Crystal & Space group & System & Theory & Mean atomic volume [Å³/atom] \\
\hline
tetragonal intermetallic CoIrCuAl & #119 & - & PBEsol & 12.4 \\
CdGaS2Cl & P2/m & - & optB88-vdW & 23.6 \\
orthorhombic ordered In0.5Al0.5As0.25Sb0.75 & #44 & under 0.5 GPa & PBEsol & 24.4 \\
trigonal hafnium tungsten tantalum carbide HfWTaC3 & #164 & under 15 GPa & PBE & 10.8 \\